DFT results

Within r²SCAN ΔSCF on r²SCAN+rVV10 geometries, a surface Ta atom (bonded to 2 H and 10 Ta, and to 2 C of the adsorbate; 0.2 Å above the adsorbate-free surface's top heavy atom) beside reacted MgCp2 (split into C10H8Mg (on Ta) and 2 × H (on Ta)) on bare (110)-oriented tantalum surface (coverage 0.81 per nm²) (remark: its lab check passed, but had no case like this; other products may be lower) is found to have a core-level Ta 4f7/2 binding energy (from the Fermi level, calibrated to one measured line) of 22.39 eV, a core-level Ta 4f7/2 binding-energy shift (relative to the substrate's own line) of 0.83 eV, an initial-state part of the Ta 4f7/2 shift (relative to the substrate's own line) of 0.83 eV and a final-state (screening) part of the Ta 4f7/2 shift (relative to the substrate's own line) of 0.00 eV.
A Ta atom (in Cl4Ta; bonded to 4 Cl, and to 3 Rh of the surface) of the adsorbed product of the step TaCl5 → TaCl4* + Cl* on bare Rh(111) (coverage 1.01 per nm²) was studied in r²SCAN ΔSCF on r²SCAN+rVV10 geometries (remark: its lab check passed, but had no case like this; its calibration, in a metal, may not carry over; the product may have lower forms; less sure for a transition metal in a compound), where its core-level Ta 4f7/2 binding energy (from the Fermi level, calibrated to one measured line) equals 24.39 eV.
A Ta atom (in Cl3Ta; bonded to 3 Cl, and to 3 O of the surface) of the adsorbed product of the step O-H* + O-TaCl4* → (O)2TaCl3* + HCl (earlier: TaCl5 binds at O-H and loses Cl as HCl) on hydroxyl-covered (0001) face of alpha-Al2O3 bearing 15.3 bridged OH groups per square nanometre (coverage 0.73 per nm²) was studied in HSE06 ΔSCF on r²SCAN+rVV10 geometries (remark: its lab check passed, but had no case like this; its calibration, in a metal, may not carry over; the product may have lower forms; less sure for a transition metal in a compound), where its core-level Ta 4f7/2 binding energy (from the vacuum level of the adsorbate-free surface, calibrated to one measured line) equals 30.67 eV.
A surface Ta atom (bonded to 3 N, and to Cl and Mo of the adsorbate; 0.1 Å above the adsorbate-free surface's top heavy atom) beside reacted MoCl5 (split into Cl2Mo (on Ta) and 3 × Cl (on Ta)) on bare θ-TaN(0001), ending in Ta (coverage 1.12 per nm²) was studied in RPBE ΔSCF on r²SCAN+rVV10 geometries (remark: its lab check passed, but had no case like this; the surface is metastable, as it has a lower form; its calibration, in a metal, may not carry over; other products may be lower), where its core-level Ta 4f7/2 binding energy (from the Fermi level, calibrated to one measured line) equals 22.81 eV.